Computed values

At the r²SCAN level, Cu<sub>6</sub>AuIn (P-6m2) shows a N(E<sub>F</sub>) including spin-orbit coupling of 0.25 per eV per atom.

At the r²SCAN+rVV10 level, HgSb<sub>2</sub>S<sub>4</sub> (C2/m) shows a m<sub>h</sub>* (12° from a*) of 1.1 m0, an effective hole mass parallel to b of 1.1 m0 and a m<sub>h</sub>* (12° from c) of 1.4 m0.

At the r²SCAN level, Ca<sub>2</sub>LaCu<sub>2</sub>Zn<sub>2</sub>Si<sub>4</sub> (Immm) shows an elastic stiffness constant C<sub>11</sub> of 173 GPa, an elastic stiffness constant C<sub>12</sub> of 38.2 GPa, an elastic stiffness constant C<sub>13</sub> of 52.1 GPa, an elastic stiffness constant C<sub>22</sub> of 131 GPa, an elastic stiffness constant C<sub>23</sub> of 42.9 GPa and an elastic stiffness constant C<sub>33</sub> of 161 GPa.

According to r²SCAN, Ba<sub>7</sub>In<sub>4</sub> (P-6m2) has a plasma energy of 1.15 eV, a root mean square (RMS) electron velocity on the Fermi surface of 1.92 ×10⁵ m/s, a product of electrical resistivity ρ and carrier mean free path λ of 76.1 ×10⁻¹⁶ Ω m², a minimum plasma energy ħω_p of 0.85 eV, a Drude plasma energy (maximum over directions) of 1.59 eV and a best-axis ρλ of 41.0 ×10⁻¹⁶ Ω m².

At the r²SCAN level, La8IrPd2 (C2/m) shows an electric field gradient V<sub>zz</sub> at Pd of 9.05 ×10²¹ V/m², an asymmetry parameter η of the Pd EFG tensor of 0.42, a Pd quadrupolar coupling constant C<sub>Q</sub> (absolute value) of 144 MHz and a Pd NQR frequency ν<sub>NQR</sub> (highest line) of 42.0 MHz.

At the r²SCAN level, Cr<sub>5</sub>Ir<sub>6</sub>Si (Immm) shows a d<sub>NN</sub>(Ir–Si) of 2.48 Å, a d<sub>NN</sub>(Cr–Ir) of 2.54 Å and a shortest Cr–Cr distance of 2.67 Å.

At the r²SCAN level, NiRhPd (I4mm) shows a Fermi-level DOS projected onto Ni 3d orbitals (per eV per Ni atom) of 1.15, a Fermi-level DOS projected onto Rh 4d orbitals (per eV per Rh atom) of 0.87 and a Fermi-level DOS projected onto Pd 4d orbitals (per eV per Pd atom) of 0.45.

At the r²SCAN level, Ca<sub>3</sub>AuZn<sub>8</sub> (R3m) shows a real permittivity ε′ at 633 nm of -14 and an ε″(633 nm) of 20.

At the r²SCAN level, MgAu<sub>8</sub>Sn<sub>2</sub> (Immm) shows an imaginary part of the interband dielectric function at 3 eV of 7.5 and an imaginary part of the interband dielectric function at 5 eV of 4.8.

At the r²SCAN level, 193Ir Mössbauer spectroscopy of La<sub>2</sub>Ir<sub>3</sub>ZnAs<sub>4</sub> (P-4m2) shows a ⟨δ⟩ relative to Ir metal of -0.28 mm/s.

According to r²SCAN, Y<sub>2</sub>MnO<sub>2</sub>Se<sub>2</sub> (P-4m2) has a B<sub>0</sub> of 77 GPa.

At the r²SCAN level, Sc2MnPt3Si4 (P-4m2) shows a B<sub>0</sub> of 154 GPa.

According to r²SCAN+rVV10, CsPuCl6 (P-31c) has an energy offset ΔE to the next same-spin valence band of 0.00 eV.

At the r²SCAN level, Sc<sub>3</sub>Se<sub>2</sub> (R-3m) shows a d<sub>NN</sub>(Sc–Se) of 2.70 Å.

At the r²SCAN level, Y<sub>3</sub>Ir<sub>7</sub>Si<sub>4</sub> (C2/m) shows an average Y Bader charge of 1.78 e, an average Ir Bader charge of -1.26 e and an average Si Bader charge of 0.86 e.

According to r²SCAN, YZn<sub>2</sub>Al<sub>2</sub> (I4/mmm) has an elastic stiffness constant C<sub>11</sub> of 155 GPa, an elastic stiffness constant C<sub>12</sub> of 45.0 GPa, an elastic stiffness constant C<sub>13</sub> of 65.9 GPa, an elastic stiffness constant C<sub>33</sub> of 141 GPa, an elastic stiffness constant C<sub>44</sub> of 67.9 GPa and an elastic stiffness constant C<sub>66</sub> of 65.9 GPa.